Calculated properties

PBEsol predicts that the band of the Si-O stretch of OH bonded to Si (mixed with the motion of the slab's own bonds; one mode per cell) at the reacting site after the step O-HfCl3* + N2H4 → O-HfCl2(NHNH2)* + HCl (earlier: HfCl4 binds at O-H and loses Cl as HCl) on α-cristobalite SiO2(101) slab bearing 4.9 single silanols (≡Si-OH) per square nanometer of surface (1.6 nm² cell) (remark: not checked against measurements; the product may have lower forms) has an out-of-plane IR intensity per cell of 46 km/mol.
r2SCAN+rVV10 predicts that the etch step *MoO + *O → MoO2(g) (the Mo is an adatom, and takes O from the terrace) on Mo(110) at a terrace loading of 8.0 O/nm² (1.12 nm² cell) has a Mo-O separation at the saddle point (bond formed in the reaction) of 2.74 Å, a Mo–O separation at the saddle point (shortest of 3 bonds broken in the reaction) of 2.03 Å, a length of the longest of 3 scissile Mo-O bonds in the transition-state geometry of 3.95 Å and a lower bound on the imaginary frequency of the transition state of 153 cm^-1.
r2SCAN gives Al substituting for Co at the coincidence interface of Si-terminated CoSi2(111) with Ta-terminated WC-type TaN(0001) (one solute atom per 0.86 nm², matched at 7:12 surface cells, rotated by 10.9°, TaN strained by -2.2% and -2.2%) (remark: this method missed its lab check; an idealized interface, with no sites tried inside the TaN; the conductor would break within itself first) a change in Griffith work of interfacial separation per solute atom (Rice-Wang, negative if embrittling), solute on the TaN fracture surface of -0.06 eV and a W_sep(segregated) − W_sep(clean) per unit area, solute on the TaN fracture surface of -0.01 J m-2.
LAK ΔSCF on r2SCAN geometries gives a Zn atom (with a share of the trapped electrons; neighbours O at 1.93 and 2.03 Å; nearest metal Zn at 2.42 Å; 1.53 Å from the defect) at an O vacancy (charge 0; the missing O was bonded to 1 In and 3 Zn; nearest metals Zn at 1.5 Å, Zn at 1.7 Å, Zn at 1.8 Å, In at 2.3 Å and Zn at 3.3 Å) in amorphous In-Ga-Zn oxide (In:Ga:Zn = 1:1:4) (remark: not checked against measurements; a learned potential made the glass) a Zn 2p BE shift vs. mean Zn BE of the defect-free film of 0.80 eV.
r2SCAN on r2SCAN+rVV10 geometries predicts that reacted TiCl4 (split into Cl3Ti (on Hf and O) and Cl (on Hf)) on bare monoclinic HfO2(001) (coverage 0.95 per nm²) (remark: the surface is metastable, as it has a lower form; other products may be lower) has a change in vacuum level on adsorption (after minus before) of 0.37 eV.
CCSD(T)//ωB97X-D3(BJ) predicts that the gas-phase dissociative electron attachment e⁻ + CCl2 → CCl⁻ + Cl (remark: not checked against measurements) has a thermochemical threshold at 0 K of 2.10 eV.
r2SCAN+rVV10 predicts that a free-standing (111) film of 5 cation layers cut from non-polar orthorhombic (Pbcn) Hf0.5Zr0.5O2 (indexed on a 4.9 × 5.7 × 5.2 Å cell, Hf and Zr in alternate planes, with 4 H2O taken up on each face per 48 Å² cell) (remark: not checked against measurements; some molecules are loosely bound and turn easily; sensitive to the arrangement of H; the k-mesh can miss a band edge) has an electron affinity χ referenced to the bulk CBM on the side with the higher vacuum level of 2.21 eV and a bulk-referenced electron affinity (lower-vacuum-level side) of 1.46 eV.
LC-ωPBE gives a Ga dangling bond back-bonded to three N atoms near the interface of SiO2 on the polar faces of GaN (0.7 Å into the GaN from interface 1, the Ga face, (0001), of GaN against SiO2, total charge 0, reaction: among the atoms of Ga• + HF, a step that breaks Ga-O, Ga-F, Ga-O and O-H and forms Ga-F and H-H) (remark: one path at one site in one model; an end point may not be fully relaxed; may include a change elsewhere in the stack; not checked against measurements) an energy change from the isolated neutral dangling bond and gaseous HF to the final state of -0.73 eV and an energy of the separated products relative to the separated reactants of 0.42 eV.